Q: What does r2SCAN give for Ba$_{2}$TaSnO$_{6}$ [P4/mmm] (remark: doubtful)?
A: The near-Fermi-level density of states (DOS, window half-width ≈ 0.4 eV) is 0.126 states/eV per atom.

Q: What does PBE+D3(BJ) give for Bi substituting for Se (site 3 of 5) in Ti2ZrSSe5 [P3m1] (5% Bi)?
A: The near-Fermi-level density of states (DOS, window half-width ≈ 0.4 eV) is 0.353 states/eV per atom.

Q: What does LDA give for Ta2Mo2S7Te [Cm] (remark: doubtful)?
A: The near-Fermi-level density of states (DOS, window half-width ≈ 0.4 eV) is 0.429 states/eV per atom.

Task: estimate the PBE result for a $\mathrm{Mo_{Rh}}$ center in LiRhF$_{6}$ [R-3] (on 1 of 4 sublattice sites) (remark: doubtful).
Answer: near-Fermi-level density of states (DOS, window half-width ≈ 0.4 eV) 0.524 states/eV per atom and near-E$_{F}$ spin polarization -62.44 %

Q: What does vdW-DF-C09 give for a neutral $\mathrm{Vac_{Mn}}$ center in L12 MnZn$_{3}$ (32 atoms/cell) (remark: not the ground state)?
A: The near-Fermi-level density of states (DOS, window half-width ≈ 0.4 eV) is 0.573 states/eV per atom, the near-E$_{F}$ spin polarization is -25.00 %, the net spin magnetisation per cell is 17.64 μB and the highest spin magnetic moment among all atomic sites is 3.045 μB.

Task: estimate the PBEsol result for a $\mathrm{Au_{Ru}}$ center in RuB$_{2}$ [Pmmn] (on 1 of 8 sublattice sites).
Answer: near-Fermi-level density of states (DOS, window half-width ≈ 0.4 eV) 0.354 states/eV per atom

Task: estimate the PBE result for a $\mathrm{Sn_{In}}$ center (site 3 of 3) in Ag$_{7}$In$_{3}$ [P3m1] (Sn doping level: 16.7%).
Answer: near-Fermi-level density of states (DOS, window half-width ≈ 0.4 eV) 0.320 states/eV per atom

Task: estimate the optB88-vdW result for Sn substituting for Sb in tetragonal Mn2Sb [P4/nmm] (1 in 8) (remark: not the ground state).
Answer: near-Fermi-level density of states (DOS, window half-width ≈ 0.4 eV) 0.890 states/eV per atom, near-E$_{F}$ spin polarization -25.30 %, net spin magnetisation per cell 54.12 μB and highest spin magnetic moment among all atomic sites 3.655 μB

Task: estimate the r2SCAN result for a neutral $\mathrm{Vac_{Hf}}$ center (site 1 of 3) in TiHf$_{3}$C$_{3}$N [R3m] (32 atoms/cell).
Answer: near-Fermi-level density of states (DOS, window half-width ≈ 0.4 eV) 0.219 states/eV per atom

Q: What does PBEsol give for Si$_{4}$GeC$_{3}$ [P-43m] (remark: doubtful)?
A: The near-Fermi-level density of states (DOS, window half-width ≈ 0.4 eV) is 0.126 states/eV per atom.

Task: estimate the AM05 result for Ru$_{5}$Pt$_{3}$ [Pmm2].
Answer: near-Fermi-level density of states (DOS, window half-width ≈ 0.4 eV) 1.196 states/eV per atom

Task: estimate the rev-vdW-DF2 result for a neutral Mo-on-Zr antisite in ZrMoN2 [P-6m2] (36-atom cell).
Answer: near-Fermi-level density of states (DOS, window half-width ≈ 0.4 eV) 0.343 states/eV per atom

Task: estimate the LDA result for N substituting for S in TaWS2Se2 [P-6m2] (1 in 8).
Answer: near-Fermi-level density of states (DOS, window half-width ≈ 0.4 eV) 0.428 states/eV per atom

Q: What does SCAN give for WMoN$_{2}$ [P6$_{3}$/mmc]?
A: The near-Fermi-level density of states (DOS, window half-width ≈ 0.4 eV) is 0.384 states/eV per atom.

Task: estimate the GFN1-xTB (tight binding) result for a neutral $\mathrm{Si_{i}}$ center in Si$_{3}$C [P-4m2] (32 atoms/cell).
Answer: near-Fermi-level density of states (DOS, window half-width ≈ 0.4 eV) 0.100 states/eV per atom

Q: What does PBE give for Ti$_{2}$CN [R-3m]?
A: The near-Fermi-level density of states (DOS, window half-width ≈ 0.4 eV) is 0.318 states/eV per atom.

Task: estimate the PBEsol result for Heusler ScCu$_{2}$In [Fm-3m].
Answer: near-Fermi-level density of states (DOS, window half-width ≈ 0.4 eV) 0.360 states/eV per atom

Q: What does PBEsol give for a $\mathrm{Sc_{W}}$ center in WTaTe$_{4}$ [P-6m2] (Sc doping level: 25%)?
A: The near-Fermi-level density of states (DOS, window half-width ≈ 0.4 eV) is 0.656 states/eV per atom.

Q: What does PBEsol give for Rh [Fm-3m]?
A: The near-Fermi-level density of states (DOS, window half-width ≈ 0.4 eV) is 1.332 states/eV per atom.

Q: What does RPBE give for a $\mathrm{Sn_{Ga}}$ center in CaGa [Cmcm] (Sn doping level: 12.5%)?
A: The near-Fermi-level density of states (DOS, window half-width ≈ 0.4 eV) is 0.540 states/eV per atom.

Task: estimate the PBE result for Ga substituting for Al (site 1 of 3) in ZnAl6 [R-3m] (1 in 24).
Answer: near-Fermi-level density of states (DOS, window half-width ≈ 0.4 eV) 0.362 states/eV per atom

Task: estimate the r2SCAN result for a $\mathrm{Bi_{Hf}}$ center in Ti$_{3}$HfCN$_{3}$ [R3m] (on 1 of 4 sublattice sites).
Answer: near-Fermi-level density of states (DOS, window half-width ≈ 0.4 eV) 0.346 states/eV per atom

Task: estimate the vdW-DF-cx result for a neutral Al vacancy in CaAlAs [P3m1] (27-atom cell).
Answer: near-Fermi-level density of states (DOS, window half-width ≈ 0.4 eV) 0.169 states/eV per atom

Task: estimate the GFN1-xTB (tight binding) result for an isolated sheet of Ti$_{3}$S$_{5}$Se.
Answer: near-Fermi-level density of states (DOS, window half-width ≈ 0.4 eV) 0.616 states/eV per atom